Compound, Symmetry, System, Functional, Remark, Result
"Zn cluster of 3 atoms on the Si(111) surface, each top Si site bearing a single CH3", -, "minimum-energy configuration found, non-reacted with the surface", r²SCAN+rVV10, this method missed its lab check; may include a change of the surface itself, binding energy per atom against isolated adatoms (positive if bound) 0.18 eV; energy to detach one atom as an isolated adatom 0.44 eV; energy per atom relative to the bulk metal 1.39 eV; binding energy per atom against free atoms (positive if bound) 0.29 eV
rutile GeO2, -, "(F_O–N_O) defect complex, charge +1, spin 1/2, about C2v symmetry, nucleus: Ge with 5 O at 1.86 to 1.88 Å and 1 N at 1.97 Å, 1.97 Å from the atom with the most spin", PBEsol on HSE06 geometries, -, quadrupole coupling eQVzz/h of ⁷³Ge -12.3 MHz; net spin on the atom (in its Voronoi cell) -0.006 electrons
monoclinic HfO2, "P2_1/c, no. 14", "(Mg_Hf–Zr_Hf) defect complex, charge -1, spin 1/2, about C1 symmetry, nucleus: Hf with 7 O at 2.03 to 2.21 Å, 2.16 Å from the atom with the most spin", PBEsol on HSE06 geometries, this charge is never the stable one, net spin on the atom (in its Voronoi cell) -0.011 electrons
amorphous indium zinc oxide with an atomic In:Zn ratio of 1:1, -, "In atom (bonded to 5 O at 2.08 to 2.20 Å), defect-free, melt-quenched sample 6", HSE06 on r²SCAN geometries, "such values missed their lab check, which had only other elements; a learned potential made the glass; the sign means little, as η is near 1", quadrupole coupling C_Q of ¹¹⁵In 153 MHz
monoclinic ZnGaInO4, "P2/m, no. 10", "(W_In–Zn_Ga) defect complex, Ga and Zn ordered in rows, charge +1, spin 1/2, on the In site with 6 O at a mean 2.19 Å, about C1 symmetry, nucleus: Zn with 4 O at 1.96 to 2.04 Å, 3.61 Å from the atom with the most spin", DD-PBE0 on HSE06 geometries, -, quadrupole coupling eQVzz/h of ⁶⁷Zn 8.85 MHz; net spin on the atom (in its Voronoi cell) 0.002 electrons
reaction Si3H8* → SiH3SiH2* + SiH3* on Si-terminated TaSi2(10-12) precovered with 7.9 CH3 per nm², -, supercell area of 1.53 nm², optB88-vdW//rev-vdW-DF2, "the same calculation in rev-vdW-DF2 missed its lab check on clean surfaces' barriers; the layer has a lower arrangement that the search missed; the surface itself rearranges; counts from the reactant's rearranged layer; the top may be too high, as its layer is in a higher form than the reactant's; it binds differently on the clean surface; the clean surface's value is doubtful; further bonds break past the saddle", "energy of the transition state less that on the clean surface, both relative to the gas 1.63 eV"
polar orthorhombic HfO2 (space group Pca2_1) with 6.25% of the cations replaced by Sc and 3.12% by W, -, "zero external stress, single Hf29Sc2WO64 SQS cell, lowest-lying free (unconstrained) switching path found, 32-f.u. cell", HSE06 on r²SCAN+rVV10 geometries, not checked against measurements, switching barrier 67.9 meV per formula unit
interstitial of N within the atomic layer of free-standing single-layer InSe, -, -, HSE06 hybrid DFT, not checked against measurements, formation energy when neutral (from N2 gas) 2.84 eV
amorphous In-Ga-Zn oxide (In:Ga:Zn = 1:2:1), -, "O atom (bonded to 2 Ga and 1 Zn; 2.80 Å from the defect) at an O vacancy with one H 3.9 Å away (charge -1; as H on metal; the missing O was bonded to 2 Ga and 1 Zn; the metals nearest to the vacant site are Ga at 1.3 Å, Ga at 2.1 Å, In at 2.1 Å, Ga at 3.3 Å and Ga at 3.4 Å)", r2SCAN meta-GGA, "such values missed their lab check; a learned potential made the glass; metals trap two of the electrons, and in HSE06 such forms are almost never as stable as charge +1", quadrupole coupling C_Q of ¹⁷O 5.70 MHz; field-gradient asymmetry η 0.43
Rh, Fm-3m, "Ti-O pair (Ti on Rh's site and interstitial O), 108-site supercell, 1.87 Å apart, sharing no host neighbours, O beside 3 Rh", r2SCAN meta-GGA, "not checked against measurements; the interaction reaches far, so further shells and periodic images may matter", binding energy (positive if they attract) 0.828 eV
"1.56 at.% Mg-substituted Ge (Fd-3m, impurity density 6.8×10²⁰ cm⁻³)", -, "neutral dopants in a periodic supercell, undoped r2SCAN lattice parameters, without SOC, CBM taken at L", HSE06 on r²SCAN geometries, this method missed its lab check, rise of the absorption edge (undoped host with as many holes in jellium) 0.837 eV; optical effective mass (undoped host with as many holes in jellium) 0.315 m_e; unscreened plasma energy (undoped host with as many holes in jellium) 2.45 eV
monoclinic ZrO2, "P2_1/c, no. 14", "(Cl_O–Y_Zr) defect complex, charge -1, spin 1/2, on the O site with 3 Zr at a mean 2.09 Å, about C1 symmetry, nucleus: Cl with 2 Zr at 2.44 to 2.46 Å, 3 O at 2.62 to 2.75 Å and 1 Y at 2.67 Å, part of the defect, 2.46 Å from the atom with the most spin", PBEsol on HSE06 geometries, -, net spin on the atom (in its Voronoi cell) 0.013 electrons